Calculated properties

r2SCAN+D3(BJ)-ATM gives ordered Hf₁.₅Zr₀.₅O (Imma) (remark: doubtful: the cell and its end members may not have kept one structure) an energy of mixing ΔE_mix (reference states: Zr₂O and Hf₂O, both in space group P42/mnm) of 1.030 meV atom⁻¹.